Simulation summary

An O atom (bonded to 1 In, 1 Ga and 1 Zn; to 2 In, 1 Ga and 1 Zn without the defect; 3.29 Å from the defect) at an O vacancy holding two H (charge 0; as two H on metals; the missing O was bonded to 2 In and 2 Zn; nearest metals Zn at 1.8 Å, Zn at 2.0 Å, In at 2.2 Å, Ga at 3.4 Å and Ga at 3.5 Å) in amorphous phase of InGaZnO₄ (270 K/ps quench) was studied in LAK on r2SCAN geometries (remark: such values missed their lab check; a learned potential made the glass; includes a lasting rearrangement of the glass), where its ¹⁷O quadrupole coupling constant (C_Q) equals 4.11 MHz. the elementary step C₂H₂* → 2CH* on the Rh(211) surface was studied in harmonic transition-state theory on RPBE//rev-vdW-DF2 (remark: a much lower path may exist), where its log10(k_f/s⁻¹) at 200 °C equals 2.2, its log10(k_f/s⁻¹) at 300 °C equals 4.1, its log10(k_f/s⁻¹) at 400 °C equals 5.4, its base-10 logarithm of the per-site reverse rate constant in s⁻¹ at 300 °C and unit coverages equals 1.1 and its log10 of the reactive sticking coefficient at 300 °C equals 0.0. Ru(0001) with one top-layer Ru atom replaced by Hf was studied in BEEF-vdW on rescaled rev-vdW-DF2 geometries (remark: the same calculation in rev-vdW-DF2 missed its lab check on pure metals), where its substitution energy of Hf for Ru relative to bulk Hf and bulk Ru equals -1.49 eV and its impurity segregation energy, E(this site) − E(same site type 4.2 Å deep) equals -0.88 eV. S at a Σ = 5 (001) twist boundary in fcc Ir (site of lowest segregation energy, one solute atom per 0.74 nm²) was studied in DFT-r2SCAN, where its distance between the sulfur solute and its closest iridium neighbor equals 2.23 Å, its Bader charge of solute S equals -0.25 e and its volume of the Voronoi polyhedron around the S solute equals 15.2 Å³. Within rev-vdW-DF2, WO₂* → WO* + O* on the Si-terminated tetragonal WSi₂(112) surface is found to have a W-O bond length in the transition state (breaking bond) of 2.54 Å, a TS imaginary mode frequency with a frozen slab (absolute value) of 189 cm⁻¹, a net adsorbate charge at the transition state from Bader analysis of -1.25 e and an E_ZPE(TS) − E_ZPE(IS) of -0.04 eV. Within r2SCAN ΔSCF on r2SCAN+rVV10 geometries, a surface Zr atom (bonded to 4 O and 2 F; 1.1 Å below the surface's top heavy atom; one of 4 alike) of fluorinated monoclinic ZrO2(001), with 7.5 bridging F per nm² (remark: its lab check passed, but had no case like this; its calibration, in a metal, may not carry over; less sure for a transition metal in a compound) is found to have a Zr 3d5/2 ionization potential (IP, relative to vacuum, aligned to one experimental line) of 187.94 eV. An Ag_Si center in diamond cubic Si (Fd3̄m) (spin magnetic moments of 1 and 2 μB in charge states 0 and -1, respectively) was studied in DFT-HSE06 (remark: the spin is unsure; such values missed their lab check), where its reorganization energy in charge state 0, from the optimized geometry of charge state -1 equals 0.08 eV, its S_HR in charge state 0, from the geometry of charge state -1 equals 4.9, its accepting-mode phonon energy ħΩ for charge state 0, along the 0/-1 configuration coordinate equals 16 meV, its reorganization energy in charge state -1, from the optimized geometry of charge state 0 equals 0.12 eV, its S_HR in charge state -1, from the geometry of charge state 0 equals 6.2 and its accepting-mode phonon energy ħΩ for charge state -1, along the 0/-1 configuration coordinate equals 19 meV. Within B2GP-PLYP-D3(BJ)//ωB97X-D3(BJ), the gas-phase ion-pair formation e⁻ + GeHMeCl2 → GeHCl2⁻ + CH3⁺ + e⁻ (remark: not checked against measurements) is found to have a 0 K thermochemical limit for the reaction of 10.16 eV. Tetrakis(dimethylamido)hafnium adsorbed on a full inhibitor layer of iodoethane (bound by EtI → C2H5* + I*; 2.7 per nm²) on bare Cu(111) (1.48 nm² cell, gas at 10 Pa) was studied in transition-state theory on r2SCAN+rVV10 (remark: not checked against measurements; with estimated vibrations), where its log10 θ_mol,eq (fractional, non-reactive) at 250 °C equals -8.9. Within DFT-r2SCAN, an In atom (bonded to 6 O; 3.87 Å from the defect) at an O vacancy (charge +2; the missing O was bonded to 2 In and 2 Zn; nearest metals In at 2.0 Å, Zn at 2.4 Å, In at 2.7 Å, Zn at 2.8 Å and In at 3.4 Å) in In-Ga-Zn oxide (amorphous, 4:1:1 metal atomic ratio) (remark: not checked against measurements; a learned potential made the glass; includes a lasting rearrangement of the glass; without the cell's charged background, about 0.2 eV higher per unit of positive charge; with the core hole its sign may differ) is found to have an In 1s XPS binding energy shift (initial-state approximation) referenced to the mean of all In sites in the defect-free film of -0.41 eV and a ΔE_B(In 1s, initial state) with respect to the same site in the defect-free cell of 0.02 eV. Within r2SCAN+rVV10 on r2SCAN geometries, cleavage on the (0001) plane of Ti (P63/mmc) (cut between atomic planes 2.32 Å apart) (remark: not checked against measurements; in r2SCAN the structure is unstable, or nearly so, even before it's strained; r2SCAN probably overstates the clean faces' magnetism) is found to have a relaxed cleavage energy (sum over both faces, 1×1 cell) of 4.35 J/m², a rigid W_sep (both faces together, unrelaxed) of 4.50 J/m² and a rigid-block cohesive strength estimated at the separation of maximum traction in r2SCAN of 24.5 GPa. Cd dopant on the Al sublattice at the (101̄0)-plane 180° domain wall in wurtzite AlN (inversion boundary IDB* with zigzag structure, defect with q = -1, periodic wall area 93 Å² per defect, wall moved without bending) was studied in LDA on r2SCAN+rVV10 geometries (remark: not checked against measurements), where its activation energy for motion of an equal area of pristine domain wall equals 2.976 eV. Within r2SCAN+rVV10, the etch step HCl(g) → Cl (on 2 Hf) + H (on 1 O) (HCl splitting its H-Cl bond, starting over Hf and O) on bare monoclinic HfO2(001) (1.06 nm² cell) (remark: not checked against measurements; the surface is metastable, as it has a lower form) is found to have an energy of reaction, separated reactants to product of -2.33 eV. Within rev-vdW-DF2, a (110)-oriented HfSi surface (Pnma) (outer planes as cut: Si/Si/Hf/Hf at depths of 0.0/0.3/0.7/1.2 Å, axes: 6.9 × 3.8 × 5.2 Å) (remark: not checked against measurements) is found to have a work function Φ of 4.97 eV. the gas-phase dissociative electron attachment e⁻ + CuCl(vtms) → Cu(vtms) + Cl⁻ (vtms: vinyltrimethylsilane) was studied in PBE0-D3(BJ)//ωB97X-D3(BJ) (remark: not checked against measurements), where its 0 K thermochemical limit for the reaction equals 1.58 eV. Within r2SCAN-D4//ωB97X-D3(BJ), the gas-phase dissociative electron attachment e⁻ + SeO2F2 → SeO2F + F⁻ (remark: not checked against measurements) is found to have a 0 K thermochemical limit for the reaction of -0.04 eV. The etch step (*O)SiF3 + CF2(g) → SiF3-CF2-*O (CF2 inserting into the Si-O back bond; once the site has reacted with 1 HF) on α-quartz SiO2(0001) with 9.7 geminal silanols per nm² (1.44 nm² cell) was studied in ωB97M-V//r2SCAN+rVV10 with a CCSD(T) cluster correction (remark: not checked against measurements), where its reactant adsorption energy before reaction (negative means binding) equals -0.35 eV and its energy of reaction, separated reactants to product equals -0.38 eV. Within rev-vdW-DF2, splitting of chemisorbed AlH₃Cl into adsorbed AlH₃ and a chlorine adatom on Al-terminated θ-CuAl₂(001) is found to have an Al-Cl bond length in the transition state (breaking bond) of 4.17 Å, a TS imaginary mode frequency with a frozen slab (absolute value) of 58 cm⁻¹ and an E_ZPE(TS) − E_ZPE(IS) of -0.04 eV. CF₂ adsorbed on a bare AlN(101̄0) slab (adsorbed as the whole molecule, 1.08 per square nanometre) was studied in r2SCAN+rVV10 (remark: at best metastable, as a reacted form is lower in r2SCAN+rVV10), where its Bader charge on the adsorbate (net, positive for electron loss) equals -0.49 e and its E_vac(after adsorption) − E_vac(before adsorption) equals 0.54 eV. an intermediate species in the vapor-phase ligand exchange of Al(CH₃)₂Cl with BH₃ producing AlH(CH₃)Cl and BH₂CH₃ (singlet state, old and new bonds both present) was studied in PW6B95-D3(BJ)//ωB97X-D3(BJ) (remark: not checked against measurements), where its H − H(separated reactants) at 298 K equals -130.5 kJ/mol. Within B2GP-PLYP-D3(BJ)//ωB97X-D3(BJ), the gas-phase dissociation SnMe3(OSiH3) → SnMe2(OSiH3) + CH3 (remark: not checked against measurements) is found to have a bond dissociation energy D_0 of 2.89 eV. the gas-phase dissociative ionization e⁻ + SnCl2(OEt) → SnCl(OEt)⁺ + Cl + 2 e⁻ was studied in ωB97M-V//ωB97X-D3(BJ) (remark: not checked against measurements), where its 0 K thermochemical limit for the reaction equals 10.98 eV. Within DFT-r2SCAN, an O atom (bonded to 2 Ga and 1 Zn; 3.59 Å from the defect) at an O vacancy (charge +2; the missing O was bonded to 1 In, 1 Ga and 1 Zn; nearest metals In at 2.2 Å, Ga at 2.5 Å, Zn at 2.7 Å, Zn at 3.0 Å and Ga at 3.8 Å) in amorphous In-Ga-Zn oxide (In:Ga:Zn = 1:3:2) (remark: such values missed their lab check; a learned potential made the glass; includes a lasting rearrangement of the glass) is found to have a ¹⁷O quadrupole coupling constant (C_Q) of 6.34 MHz and an electric field gradient asymmetry parameter of 0.25. Within ωB97X-D3(BJ), gaseous FSO3H⁺ (doublet, cation of: fluorosulfonic acid) is found to have a zero point energy (ZPE) of 0.680 eV, a lowest normal-mode frequency (harmonic) of 130 cm⁻¹ and an ω_max (harmonic) of 3628 cm⁻¹. Within ωB97M-V//ωB97X-D3(BJ), the reaction SiH₂BrI⁺(g) → SiHBrI(g) + H⁺(g) (remark: not checked against measurements) is found to have a reaction energy for dissociation at 0 K of 7.56 eV. CsCl-type InRh (relaxed using the r2SCAN functional) was studied in HSE06 + Boltzmann transport with a constant mean free path (remark: not checked against measurements; the lattice has imaginary phonons at 295 K in one or more functionals), where its three-axis average of the transverse orbital MR at a field-mean free path product of 100 T nm equals 0.70 %, its three-axis average of the transverse orbital MR at a field-mean free path product of 1000 T nm equals 28 %, its longitudinal orbital MR (three-axis average, field × mean free path = 100 T nm) equals 0.076 % and its longitudinal orbital MR (three-axis average, field × mean free path = 1000 T nm) equals 1.7 %. Within ωB97M-V//ωB97X-D3(BJ), the gas-phase dissociation Nb(SH)5⁺ (rearranged) → Nb(SH)4⁺ + SH (remark: not checked against measurements) is found to have a reaction energy for dissociation at 0 K of 1.12 eV. *CH₃NH₂ → *CH₃ + *NH₂ on the Al-terminated (100) facet of RuAl was studied in r2SCAN+rVV10//rev-vdW-DF2 (remark: the same calculation in rev-vdW-DF2 missed its lab check), where its E_a,app (from the gas-phase reactant) equals 0.73 eV. Within PBEsol (partly with r2SCAN force constants) + T-matrix and Boltzmann transport, a Ru_Ge center in zinc blende Ge₀.₅Si₀.₅ (chemically ordered cell with 1 × 10²⁰ neutral defects per cm³, at 300 K within the relaxation time approximation) (remark: the same calculation in r2SCAN missed its lab check; from a small supercell, whose images affect the defect strongly; the real, disordered material conducts heat much less well) is found to have an upper cutoff frequency for 50% of the cumulative phonon thermal conductivity of 1.6 THz and a phonon MFP at 50% thermal conductivity accumulation of 940 nm. Within r2SCAN+rVV10, the reaction Br(g) → Br(surface) on initially bare Al(111), after adsorbing 10.9 Br per nm² (0.83 nm² cell) (remark: this method missed its lab check; a rebuilt layer, which a real surface needn't reach) is found to have a mean ΔE_rxn from zero up to this coverage of -3.08 eV. zinc blende ZnO co-doped with 4.17% Li and 4.17% In on the cation sites (zero pressure, one Zn₄₄Li₂In₂O₄₈ SQS) was studied in DFT-r2SCAN (remark: not checked against measurements), where its a-axis lattice constant equals 4.566 Å. Within DFT-HSE06, Mn on Si's site in β-Si3N4 (P63/m) (charge +1, spin 1, about Cs symmetry, nucleus: Si with 4 N at 1.72 to 1.77 Å, 3.11 Å from the atom with the most spin, mean of 2 alike) (remark: the isotropic part lacks core polarization) is found to have a Fermi-contact hyperfine coupling a for silicon-29 of -6.19 MHz and an anisotropic part b of the silicon-29 hyperfine interaction (where A∥ = a + 2b) of -1.00 MHz.